DFT results

Calculations on Rb2LiNF6 [Fm-3m] with rVV10 yield an E_form of -1.78 eV/atom.
Calculations on CsClF2 [P63/mmc] with r2SCAN meta-GGA yield an E_form of -1.84 eV/atom.
Calculations on rhombohedral La2PbI2 [R-3m, rhombohedral] with PBEsol+D3(BJ) (remark: doubtful: it includes the strain energy of another functional's geometry) yield an E_form of -1.36 eV/atom.
Calculations on tetragonal BaGa2SnO6 [P4/mmm, tetragonal] with optB88-vdW (remark: doubtful: it includes the strain energy of another functional's geometry) yield an E_form of -1.84 eV/atom.
With r2SCAN meta-GGA, we obtain for tetragonal Sc4In2GaN7 [I4mm, tetragonal] an E_form of -1.23 eV/atom.
Calculations on Sn3SiC4 [P-6m2] with mBEEF (remark: doubtful: it includes the strain energy of another functional's geometry) yield an E_form of 1.20 eV/atom.
Calculations on tetragonal V3CrC4 [P4/mmm, tetragonal] with RPA@r2SCAN yield an E_form of -0.33 eV/atom.
Calculations on tetragonal CsSn4Bi3 [P4/mmm, tetragonal] with PET-OMat-S (machine-learned potential) yield an E_form of -0.05 eV/atom.
With r2SCAN meta-GGA, we obtain for rhombohedral CaY3Ga8 [R3m, rhombohedral] an E_form of -0.59 eV/atom.
With rev-vdW-DF2, we obtain for trigonal Nb2Sn2S7Se [P3m1, trigonal] an E_form of -0.65 eV/atom.
With SG4, we obtain for rhombohedral MgHg3SeTe3 [R3m, rhombohedral] an E_form of -0.33 eV/atom.
Calculations on tetragonal CaCu4P2 [P42/mnm, tetragonal] with HSE06 hybrid DFT (remark: doubtful: it includes the strain energy of another functional's geometry) yield an E_form of -0.51 eV/atom.
With r2SCAN meta-GGA, we obtain for orthorhombic CaHgGe [Pnma, orthorhombic] an E_form of -0.51 eV/atom.
With MACE-MPA-0 (machine-learned potential), we obtain for Mg2ZrSiO6 [R3] an E_form of -2.96 eV/atom.
Calculations on tetragonal SmRhP [I41md, tetragonal] with r2SCAN meta-GGA yield an E_form of -1.27 eV/atom.
With r2SCAN+D4, we obtain for trigonal Sb4TeSe3Cl4 [P3m1, trigonal] an E_form of -0.59 eV/atom.
With DFT-LDA, we obtain for trigonal Li2ReCl6 [P-31m, trigonal] (remark: not the ground state; doubtful: it includes the strain energy of another functional's geometry) an E_form of -1.33 eV/atom.
Calculations on tetragonal CoAu2Ni3Si6 [P4mm, tetragonal] with TPSS (remark: doubtful: it includes the strain energy of another functional's geometry) yield an E_form of -0.20 eV/atom.
With rev-vdW-DF2, we obtain for Pd4Te3SeBr8 [Cm] an E_form of -0.53 eV/atom.
With DFT (PBEsol), we obtain for cubic LiScPdNi [F-43m, cubic] an E_form of -0.43 eV/atom.
Calculations on K2SrBe2F8 [R-3m] with optPBE-vdW (remark: doubtful: it includes the strain energy of another functional's geometry) yield an E_form of -3.54 eV/atom.
Calculations on rhombohedral SrLa2PbO6 [R-3, rhombohedral] with HSE06 hybrid DFT yield an E_form of -2.61 eV/atom.
Calculations on rhombohedral CsKInBi [R3m, rhombohedral] with HSE06 hybrid DFT yield an E_form of -0.23 eV/atom.
Calculations on tetragonal YMn2Ga2 [P4/nmm, tetragonal] with SevenNet-0 (machine-learned potential) yield an E_form of -0.19 eV/atom.
With optPBE-vdW, we obtain for VTe2 [P-6m2] (spins ferromagnetic) an E_form of -0.29 eV/atom.
Calculations on trigonal ZrMoGaC [P3m1, trigonal] with DFT (PBEsol) yield an E_form of -0.52 eV/atom.
With r2SCAN meta-GGA, we obtain for CaMg5AlGa [C2/c] an E_form of -0.13 eV/atom.
With PET-OMat-S (machine-learned potential), we obtain for LuHBrI [P-3m1] (P-3m1 order with 25% unlike pairs) (remark: doubtful: it includes the strain energy of another functional's geometry) an E_form of -1.41 eV/atom.
With r2SCAN+rVV10, we obtain for orthorhombic TaPtSi [Pnma, orthorhombic] an E_form of -0.76 eV/atom.
Calculations on orthorhombic YNi2Zn [Pmma, orthorhombic] with DFT-LDA (remark: doubtful: it includes the strain energy of another functional's geometry) yield an E_form of -0.41 eV/atom.
With WC, we obtain for trigonal CaMnWO6 [P312, trigonal] (remark: doubtful: it includes the strain energy of another functional's geometry) an E_form of -2.32 eV/atom.
With PET-OMat-S (machine-learned potential), we obtain for cubic BaIn [Pm-3m, cubic] an E_form of -0.40 eV/atom.